Calculated properties

Within r2SCAN, orthorhombic Sc5ZrGa6 (Cmmm) is found to have a calculated band gap of 0.00 eV.
monoclinic Na3Bi2PuTe6 (C2/m) was studied in r2SCAN+rVV10, where its calculated band gap equals 0.91 eV.